Calculated properties

Task: estimate the PET-OMat-S (machine-learned potential) result for ordered In0.75Ga0.25As0.25Sb0.75 (Cm, #8).
Answer: lowest optical phonon at the zone centre (negative if imaginary) 32.48 cm⁻¹

Q: What does LDA give for D022 tantalum trialuminide (remark: doubtful: differences from other cells or methods may come from unequal k-meshes, smearings or other settings)?
A: The lowest optical phonon at the zone centre (negative if imaginary) is 162.7 cm⁻¹.

Q: What does PBE give for Cu2 Ir1 (P-3m1, #164)?
A: The lowest optical phonon at the zone centre (negative if imaginary) is 85.72 cm⁻¹.

Task: estimate the PET-OMat-S (machine-learned potential) result for ordered Cd0.5Zn0.5S0.5Se0.5 (P3m1, #156).
Answer: lowest optical phonon at the zone centre (negative if imaginary) 48.56 cm⁻¹

Task: estimate the PBEsol result for Ag1 Cs2 F6 Sc1 (Fm-3m, #225).
Answer: lowest optical phonon at the zone centre (negative if imaginary) 66.33 cm⁻¹

Task: estimate the PBEsol result for LiAgPtSn (F-43m).
Answer: lowest optical phonon at the zone centre (negative if imaginary) 126.7 cm⁻¹

Task: estimate the PET-OMAD-S (machine-learned potential) result for CuPt-type In0.5Ga0.5P.
Answer: lowest optical phonon at the zone centre (negative if imaginary) 56.73 cm⁻¹

Q: What does PBEsol give for ordered K0.5Li0.5HS (P-4m2, #115) (at 12 GPa)?
A: The lowest optical phonon at the zone centre (negative if imaginary) is -446.1 cm⁻¹.

Q: What does PBEsol give for ordered Sc0.5In0.5N (P4/mmm, #123) (+3% uniaxial strain along [001])?
A: The lowest optical phonon at the zone centre (negative if imaginary) is 118.4 cm⁻¹.

Task: estimate the PET-OMat-S (machine-learned potential) result for ordered Hg0.5Zn0.5Se (P6_3mc, #186).
Answer: lowest optical phonon at the zone centre (negative if imaginary) 22.04 cm⁻¹

Q: What does GFN1-xTB (tight binding) give for hcp copper (+2% biaxial strain in the (11-20) plane)?
A: The lowest optical phonon at the zone centre (negative if imaginary) is 54.16 cm⁻¹.

Q: What does GFN1-xTB (tight binding) give for ordered AlP0.8As0.2 (I-4, #82)?
A: The lowest optical phonon at the zone centre (negative if imaginary) is 115.2 cm⁻¹.

Task: estimate the MACE-MPA-0 (machine-learned potential) result for a 2D slab of ordered InSe0.5S0.5 (+4% uniaxial strain in its plane, at right angles to a shortest lattice vector, other dimensions held).
Answer: lowest optical phonon at the zone centre (negative if imaginary) 40.65 cm⁻¹

Q: What does WC give for rock-salt LuBi (Fm-3m) (-0.8% uniaxial strain along [111])?
A: The lowest optical phonon at the zone centre (negative if imaginary) is 121.1 cm⁻¹.

Task: estimate the r2SCAN result for thorium monosilicide (ThSi) (P6_3/mmc, #194) (+3% uniaxial strain along [0001]).
Answer: lowest optical phonon at the zone centre (negative if imaginary) -49.22 cm⁻¹

Q: What does EAM (force field) give for Co3 Fe2 Pt1 (Cmmm, #65)?
A: The lowest optical phonon at the zone centre (negative if imaginary) is 67.23 cm⁻¹.

Task: estimate the SevenNet-l3i5 (machine-learned potential) result for V2MnRu (P4/mmm).
Answer: lowest optical phonon at the zone centre (negative if imaginary) 146.7 cm⁻¹

Q: What does PBEsol give for Ca1 In1 P2 Rb1 (P-4m2, #115) (+2.4% biaxial strain in the (001) plane)?
A: The lowest optical phonon at the zone centre (negative if imaginary) is 43.63 cm⁻¹.

Q: What does PBE give for ordered Cs0.25K0.75Cl (Pm-3m, #221)?
A: The lowest optical phonon at the zone centre (negative if imaginary) is 35.12 cm⁻¹.

Task: estimate the SevenNet-0 (machine-learned potential) result for WC-type hafnium monosulfide.
Answer: lowest optical phonon at the zone centre (negative if imaginary) 183.3 cm⁻¹

Task: estimate the PBEsol result for KAgI2 (P-3m1).
Answer: lowest optical phonon at the zone centre (negative if imaginary) 51.88 cm⁻¹

Task: estimate the Tersoff (force field) result for ordered Ge0.875Si0.125 (P3m1, #156) (-0.75% uniaxial strain along [11-20]).
Answer: lowest optical phonon at the zone centre (negative if imaginary) 74.69 cm⁻¹

Task: estimate the PET-MAD-S 1.6 (machine-learned potential) result for N4 Nb2 Ta1 Ti1 (P3m1, #156).
Answer: lowest optical phonon at the zone centre (negative if imaginary) 104.3 cm⁻¹

Task: estimate the PET-OMAD-S (machine-learned potential) result for In6GaAlP8 (Pm).
Answer: lowest optical phonon at the zone centre (negative if imaginary) 44.68 cm⁻¹

Q: What does PBE give for B2 N1 P1 (R3m, #160)?
A: The lowest optical phonon at the zone centre (negative if imaginary) is 296.8 cm⁻¹ and the mean electronic relative permittivity is 7.777.

Task: estimate the r2SCAN result for Cu1 Li2 Sb1 (Fm-3m, #225) (on the lattice of NaLi2Sb).
Answer: lowest optical phonon at the zone centre (negative if imaginary) -76.86 cm⁻¹

Q: What does PET-MAD-S 1.6 (machine-learned potential) give for ScGa2Al3N6 (Cm)?
A: The lowest optical phonon at the zone centre (negative if imaginary) is 133.4 cm⁻¹.

Q: What does PET-OMAD-S (machine-learned potential) give for Ga4 In1 N6 Sc1 (Cm, #8)?
A: The lowest optical phonon at the zone centre (negative if imaginary) is 94.96 cm⁻¹.

Task: estimate the MACE-MPA-0 (machine-learned potential) result for C15 ZrV2 (Fd-3m, #227) (-2.4% biaxial strain in the (001) plane).
Answer: lowest optical phonon at the zone centre (negative if imaginary) 41.41 cm⁻¹

Task: estimate the revPBE+D3(BJ) result for CdI2-type stannic selenide (+1.5% uniaxial strain along [1-100]).
Answer: lowest optical phonon at the zone centre (negative if imaginary) 135.8 cm⁻¹

Task: estimate the PBEsol result for In3BN4 (P3m1).
Answer: lowest optical phonon at the zone centre (negative if imaginary) -281.6 cm⁻¹

Task: estimate the r2SCAN result for TiAl (P-6m2) (+1.6% biaxial strain in the (11-20) plane).
Answer: lowest optical phonon at the zone centre (negative if imaginary) 167.6 cm⁻¹